Within hybrid DFT (HSE06), monoclinic Au₂BiNaRb₃Sb in Pm, no. 6 is found to have a mean separation ⟨d⟩ between bismuth and its 2 closest neighbors of 2.742 Å.